When ordered In$_{0.6}$Ga$_{0.4}$P$_{0.6}$Sb$_{0.4}$ [F222, no. 22] is calculated with r2SCAN meta-GGA, the volume per atom is 26.9 Å3/atom.
We ran r²SCAN+D3(BJ)-ATM on CaPd$_2$Sn [P6$_3$/mmc, no. 194] and found that its volume per atom is 20.4 Å3/atom.
When BaCu$_2$P$_4$ [Fddd, no. 70] is calculated with PET-OMAD-S (machine-learned potential), the volume per atom is 18.3 Å3/atom.
When Cu$_3$Al$_3$SiSe$_8$ [P-4, no. 81] is calculated with r2SCAN meta-GGA, the volume per atom is 22.3 Å3/atom.
We ran HSE06 hybrid DFT on V4Al5 [I4/mmm] and found that its volume per atom is 14.1 Å3/atom.
We ran r²SCAN+SOC on LaAuZn2Ge [I4mm] and found that its volume per atom is 20.1 Å3/atom.
When L12 PtAu$_3$ is calculated with DFT (PBEsol), the volume per atom is 16.5 Å3/atom.
We ran HSE06 hybrid DFT on Mg$_2$CuInS$_4$ [I-42m, no. 121] and found that its volume per atom is 22.1 Å3/atom.